Within r2SCAN, a neutral iron vacancy in sodium hexafluoroferrate(III) (Na₃FeF₆) [P2₁/c] (supercell size: 40 atoms, reference: pure elements) (remark: doubtful) is found to have an E_form of 11.87 eV. Within HISS, a (110) slab of ordered Mg₀.₂Zn₀.₈Rh [P4/mmm] (8.5 Å slab) is found to have a calculated bandgap of 0.00 eV. Within HSE06, CsRb₂K₂LiBi₂ [R3̄m] is found to have a formation energy from the elements of -0.45 eV/atom. Within PBEsol, a neutral lanthanum vacancy (6-fold site) in La₅GaAl₂ [I4/mcm] (supercell size: 32 atoms, reference: pure elements) is found to have an E_form of 1.44 eV. The (100) surface of Ni2AuCu [I-4m2] (7.3 Å film) was studied in r2SCAN, where its magnetic moment per atom equals 0.36 Bohr magnetons per atom. Within PBEsol, V₄Cr [R3̄m] is found to have a softest optical mode frequency at q = 0 (negative if unstable) of 221.4 cm-1. Within HSE06, a (001) slab of PdHg [P2₁3] (13.0 Å slab) (remark: doubtful: it includes the strain energy of another functional's geometry) is found to have an E_surf of 0.70 J m-2. Within rVV10, TaMoS3Se [R3m] is found to have an electronic density of states near the Fermi level (within about 0.4 eV) of 0.391 states/eV per atom. Within PBEsol, phosphorus-site silicon in FrGaP [Immm] (with 16.7% silicon) is found to have an electronic density of states near the Fermi level (within about 0.4 eV) of 0.278 states/eV per atom. Within PET-MAD-S 1.6 (machine-learned potential), a (0001) slab of gold (Au) [R3̄m] (21.4 Å slab) is found to have an E_surf of 0.76 J m-2. Experimentally, Au (fcc, Fm-3m) has a mean surface energy of 1.4 J/m². Within r2SCAN+rVV10, 3R graphite (carbon) (remark: doubtful: the k-mesh, or the interpolation on it, may be too coarse) is found to have a unit cell dimension c of 9.977 Å. Experimentally, it has a = 2.46, c = 10.1 Å (graphite, rhombohedral (β), hexagonal axes). BaYIn₂ [P4/mmm] was studied in HSE06, where its calculated bandgap equals 0.00 eV.